Calculated properties

With DFT (r2SCAN), we obtain for monoclinic zirconium trialuminide [No. 12] a lattice constant a of 5.654 Å, a lattice constant b of 5.654 Å and a lattice constant c of 9.063 Å.

With DFT (r2SCAN), we obtain for an arsenic dopant on a tellurium site in cubic Rb3TeF [No. 221] (on 1 of 7 sublattice sites) a net spin moment of the cell of 1 μB and a largest spin moment on one atom of 0.776 μB.

With r²SCAN+D3(BJ)-ATM, we obtain for a monoclinic barium indate(001) slab [No. 12] (5.9 Å slab) an ionization energy of 5.11 eV.

With DFT-PBEsol, we obtain for a tetragonal YRu4P2(001) slab [No. 136] (7.5 Å slab) a density of states within about 0.2 eV of the Fermi level of 1.073 states/eV per atom.

With hybrid DFT (HSE06), we obtain for an orthorhombic Ti3SiO(110) slab [No. 63] (11.9 Å slab) a work function of 3.58 eV.

Calculations on monoclinic K2Al2SeSTe2 [No. 5] with DFT-PBEsol yield a bulk modulus of 24 GPa.

With PET-OMAD-S (machine-learned potential), we obtain for tetragonal BaRu2BP [No. 107] an elastic constant C44 of 33.79 GPa, a Poisson's ratio (Hill average) of 0.255, a longitudinal speed of sound in a polycrystal of 4.795 km/s, a transverse speed of sound in a polycrystal of 2.751 km/s and an elastic Debye temperature of 345.3 K.

With PET-OMat-S (machine-learned potential), we obtain for orthorhombic La3PdGe3 [No. 44] a volume of 25.8 Å³ per atom.

With PET-OMat-S (machine-learned potential), we obtain for a trigonal TlCrOsO6(11-20) slab [No. 149] (7.6 Å slab) a surface energy of 0.35 J/m².

With DFT-PBEsol, we obtain for PrSF [P4/nmm] a largest spin moment on one atom of 1.926 μB.

Calculations on hexagonal Ti6CSb2 [No. 189] with DFT-PBEsol yield a density of states within about 0.4 eV of the Fermi level of 0.885 states/eV per atom.

Calculations on a neutral boron vacancy in orthorhombic SrIr2B2 [No. 70] (periodic cell with 30 atoms) with DFT-PBEsol yield a density of states within about 0.4 eV of the Fermi level of 0.249 states/eV per atom.